Q: What does harmonic transition-state theory on rev-vdW-DF2 give for the reaction of adsorbed RuHCl3 with adsorbed H to form adsorbed RuCl3 and adsorbed H2 on the Al-terminated (100) facet of RuAl (remark: this method missed its lab check on barriers; a stray imaginary mode, so a lower structure may lie near; a lower minimum lies just before the saddle; no saddle was found on the path)?
A: The common logarithm of the rate constant of the forward reaction in s⁻¹ per site, at 200 °C and unit coverages is 5.0, the common logarithm of the rate constant of the forward reaction in s⁻¹ per site, at 300 °C and unit coverages is 7.3 and the common logarithm of the rate constant of the forward reaction in s⁻¹ per site, at 400 °C and unit coverages is 8.9.

Q: What does r2SCAN on r2SCAN+rVV10 geometries give for a surface O atom (bonded to 3 Hf, and to Ru of the adsorbate; 1.6 Å below the adsorbate-free surface's top heavy atom) beside the adsorbed product of the step O-H* + Ru(EtCp)(dmpd) → O-Ru(EtCp)* + Hdmpd (dmpd = 2,4-dimethylpentadienyl) on surface-hydroxylated m-HfO2(-111) (2.3 OH_t and 2.3 OH_br per nm²) (surface coverage 0.76 nm⁻²) (remark: the product may have lower forms)?
A: The ground-state q_Bader(O) is -1.27 e and the net Bader charge of the core-ionized oxygen atom, core-hole charge included is -0.80 e.

Task: estimate the RPBE result for the Σ59 (7-13)[11-2] symmetric tilt grain boundary in bcc W (remark: not checked against measurements).
Answer: work of separation of the interface 4.35 J m⁻²

Q: What does rev-vdW-DF2 give for an ordered monolayer of the thiol C11H24S (R-SH → RS* + ½ H2, R = undecyl) on bare Cu(100) (3.94 molecules per nm², 1 per cell) (remark: without the metal adatoms that real thiolates bind)?
A: The tail gauche bond count is 0 per cell, the average number of bonds anchoring the adsorbate to the surface is 4 per molecule and the average distance from the adsorbate's S to the surface Cu atoms it is bonded to is 2.39 Å.

Q: What does r2SCAN on r2SCAN+rVV10 geometries give for a surface Al atom (bonded to 4 O, and to O of the adsorbate; 1.8 Å below the adsorbate-free surface's top heavy atom) beside reacted MeSO3H (split into CH3O3S (on Al) and H (on O)) on amorphous Al2O3 surface at a coverage of 7.2 OH per nm² (surface coverage 0.90 nm⁻²) (remark: one small patch, and a learned potential made the glass; the surface is metastable, as it has a lower form; other products may be lower)?
A: The ground-state q_Bader(Al) is 2.53 e and the net Bader charge of the core-ionized aluminum atom, core-hole charge included is 2.98 e.

Task: estimate the harmonic transition-state theory on optB88-vdW//rev-vdW-DF2 result for HCOOH* → HCOO* + H* on Cp-precovered Mo(110) (2.3 Cp/nm²) (surface cell area 1.75 nm²) (remark: the same calculation in rev-vdW-DF2 missed its lab check on clean surfaces' barriers).
Answer: 200 °C forward rate constant, log10(k/s⁻¹) 8.4, 300 °C forward rate constant, log10(k/s⁻¹) 9.2, 400 °C forward rate constant, log10(k/s⁻¹) 9.7 and lg(k_rev/s⁻¹) at 300 °C, site-normalised, unit coverages -2.6

Task: estimate the r2SCAN + Boltzmann transport with a constant mean free path result for Ba2Ge4Ir4Mg (space group Cmcm, #63) (after r2SCAN structural relaxation, unit cell with b < a < c) (remark: this method missed its lab check; so anisotropic that a polycrystal's value can lie far from the mean).
Answer: apparent carrier conc. n_Hall at 295 K (from magnitude of avg. R_H) 0.664 ×10²² cm⁻³ and Hall-effect mobility at 295 K per nm of carrier mean free path 2.76 cm²/(V s)

Q: What does r2SCAN+rVV10 give for the band of the Mo-Cl stretch of Cl bonded to Mo (one mode per cell) at the reacting site after the step N-H* + MoO2Cl2 → N-MoO2Cl* + HCl on NH2/H-terminated AlN(10-10) (one NH2 on each surface Al, one H on each surface N) (cell area 0.9 nm²) (remark: not checked against measurements; the product may have lower forms; less sure, as it couples to atoms that were held)?
A: The IR intensity per cell with the field normal to the surface is 7.4 km/mol.

Task: estimate the HSE06//r2SCAN+rVV10 result for Si(110) with a full top-site H termination (one H per top Si atom) after adsorbing 4.8 H per nm² (1.25 nm² surface cell) (remark: a rebuilt layer, which a real surface needn't reach; r2SCAN+rVV10 missed its lab check on level shifts).
Answer: shift of the vacuum level from the unmodified surface, relative to the potential deep in the slab 0.06 eV

Q: What does r²SCAN give for an O atom (bonded to 2 In and 2 Zn; 3.14 Å from the defect) at interstitial H (charge -1; as a hydroxyl; nearest metals Ga at 2.4 Å, In at 2.6 Å, Zn at 2.7 Å, In at 2.7 Å and In at 2.9 Å) in a-In–Ga–Zn–O with cation ratio In:Ga:Zn = 3:1:2 (remark: not checked against measurements; a learned potential made the glass; metals trap two of the electrons, and in HSE06 such forms are almost never as stable as charge +1; includes a lasting rearrangement of the glass; without the cell's charged background, about 0.2 eV higher per unit of positive charge; with the core hole its sign may differ)?
A: The initial-state O 1s binding energy relative to the average for oxygen in the defect-free film is -0.15 eV and the initial-state contribution to the O 1s binding energy shift, referenced to the same atom with no defect present is -0.28 eV.

Task: estimate the ωB97X-D3(BJ) result for gaseous AlHCl2 (name: dichlorohydridoaluminium).
Answer: Hirshfeld charge on Al 0.53 e, Hirshfeld charge on H -0.13 e and Hirshfeld charge on each Cl atom -0.20 e

Task: estimate the RPA@PBEsol//r2SCAN+rVV10 result for AlMe2Cl adsorbed on bare bixbyite In2O3(111) (coverage 0.56 per nm², intact) (remark: not checked against measurements; counts from the monomer, though the vapour can be largely dimers).
Answer: binding energy to the surface (negative if bound) -2.77 eV